Computed values

[r²SCAN+rVV10] monoclinic AuRbPSe2S (space group #12): Vzz(Rb) = 1.18 ×10²¹ V/m², Rb quadrupolar asymmetry parameter ηQ = 0.14, size of the Rb NMR quadrupolar coupling CQ = 3.81 MHz, position of the highest-frequency peak in the rubidium NQR spectrum = 1.91 MHz, Vzz(P) = -2.03 ×10²¹ V/m², P quadrupolar asymmetry parameter ηQ = 0.23
[r²SCAN+rVV10] monoclinic AgLaSrS3 (space group #12): Vzz(La) = 0.98 ×10²¹ V/m², La quadrupolar asymmetry parameter ηQ = 0.36, size of the La NMR quadrupolar coupling CQ = 4.88 MHz, position of the highest-frequency peak in the lanthanum NQR spectrum = 1.03 MHz
[r2SCAN] trigonal Ga2Pd3Sc (space group #164): Vzz(Sc) = -0.64 ×10²¹ V/m², Sc quadrupolar asymmetry parameter ηQ = 0.00, size of the Sc NMR quadrupolar coupling CQ = 3.41 MHz, position of the highest-frequency peak in the scandium NQR spectrum = 0.731 MHz
[r2SCAN] trigonal MnMgRb2H6 (space group #164): Vzz(H) = 0.59 ×10²¹ V/m², H quadrupolar asymmetry parameter ηQ = 0.44, size of the H NMR quadrupolar coupling CQ = 0.041 MHz, position of the highest-frequency peak in the hydrogen NQR spectrum = 0.035 MHz